{"compound": "Ni2CoIr12", "space_group": "I4/m", "method": "PBEsol+DMFT", "computed electronic band gap [eV]": 0.00}
{"compound": "MgZnGeSi2O8", "space_group": "Cm", "method": "rigid-ion Morse (force field)", "speed of sound (shear waves, polycrystal) [km/s]": 4.436, "Debye temperature derived from elastic moduli [K]": 672.6}
{"compound": "Mn2B(0 1 0) slab", "space_group": "Fddd", "system": "d_slab = 3.5 Å", "method": "r²SCAN", "average DOS within approximately ±0.2 eV of the Fermi level [states/eV per atom]": 0.554, "spin polarization P close to the Fermi level [%]": 5.05, "maximum local spin moment [μB]": 3.363}
{"compound": "Zn2Hg2SeTe3", "space_group": "Pm", "system": "Cl_Se defect (site 1 of 2), 1 of 4 replaced", "method": "r²SCAN", "remark": "doubtful", "substitution energy [eV]": 0.12}
{"compound": "ZnRh5Fe4(1 1 0) slab", "space_group": "P4/mmm", "system": "d_slab = 8.4 Å", "method": "HSE", "average DOS within approximately ±0.2 eV of the Fermi level [states/eV per atom]": 0.265, "spin polarization P close to the Fermi level [%]": -38.19, "maximum local spin moment [μB]": 3.692}
{"compound": "ZnNiIrSr", "system": "slab model of the (11-20) surface, ~8 Å thick, outermost Ir replaced by Co", "method": "GGA-PBEsol", "net spin moment [Bohr magnetons per atom]": 0.26}
{"compound": "Sn4Pd2Ni", "space_group": "P1", "method": "r²SCAN", "average DOS within approximately ±0.4 eV of the Fermi level [states/eV per atom]": 0.391, "energy of mixing ΔE_mix (reference states: Ni3Sn4 and Pd3Sn4, both in space group C2/m) [meV/atom]": 11.38}
{"compound": "β-MoB2", "space_group": "R-3m", "system": "Se_B defect (site 1 of 2), 1 of 16 replaced", "method": "HSEsol", "average DOS within approximately ±0.4 eV of the Fermi level [states/eV per atom]": 0.198}